First-principles data

1. Pm-3m RuAl(100) on Pn-3m SiC2N4(100): r2SCAN+rVV10 shortest nearest-neighbor distance across the interface 1.92 angstrom, interface dipole Δ -1.89 eV
2. CoSi$_2$/Ge(100) metal-semiconductor junction: r2SCAN with HSE06 band edges barrier height Φ$_{Bn}$ 0.65 eV, barrier height Φ$_{Bp}$ 0.00 eV
3. Sc2Pt on AlGaAs2(001): r2SCAN with HSE06 band edges (remark: this method failed its lab check) barrier height Φ$_{Bn}$ 0.62 eV, barrier height Φ$_{Bp}$ 1.12 eV
4. cubic RuSi(110) with a monoclinic Pt$_5$Se$_4$(001) overlayer: r2SCAN+rVV10 (remark: this method failed a lab check: work of separation) separation work 2.20 J m⁻²
5. tetragonal Bi$_2$O$_2$Se(103) with a cubic CdS(110) overlayer: r2SCAN+rVV10 separation work 0.73 J m⁻², shortest nearest-neighbor distance across the interface 2.24 angstrom, interface dipole Δ 0.52 eV
6. 4H-SiC covered by amorphous B$_{0.6}$Nb$_{0.4}$O$_{1.9}$: dielectric-dependent PBE0 (remark: a learned potential made the glass) calculated gate dielectric bandgap 6.251 eV
7. I-42d AgInS2(103) on I-42d AgGaSe2(103), fit 4: r2SCAN+rVV10 (remark: not checked against measurements) E$_v$(AgInS$_2$) - E$_v$(AgGaSe$_2$) -0.24 eV, E$_c$(AgInS$_2$) - E$_c$(AgGaSe$_2$) -0.26 eV
8. orthorhombic YF$_3$(010) with an orthorhombic Zn$_2$SnO$_4$(100) [spinel (110)] overlayer: r2SCAN+rVV10 separation work 1.19 J m⁻², shortest nearest-neighbor distance across the interface 1.98 angstrom, interface dipole Δ 0.61 eV
9. TiO$_2$(112) (I4$_1$/amd) with a cubic PbTiO$_3$(100) overlayer: r2SCAN+rVV10 separation work 0.94 J m⁻², shortest nearest-neighbor distance across the interface 2.12 angstrom, interface dipole Δ 0.54 eV
10. TiNi3 on ZnTe(001): r2SCAN with HSE06 band edges (remark: this method failed its lab check) barrier height Φ$_{Bn}$ 1.32 eV, barrier height Φ$_{Bp}$ 0.63 eV
11. GaN covered by amorphous Ge$_{0.7}$Sm$_{0.3}$O$_{1.85}$: r2SCAN (remark: a learned potential made the glass) volumetric mass density of the gate dielectric 4.871 g cm⁻³, optical dielectric constant of the insulator 3.056
12. Li(110) on LiF(001) (rock salt structure): r2SCAN+rVV10 with HSE06 band edges barrier height Φ$_{Bn}$ 3.63 eV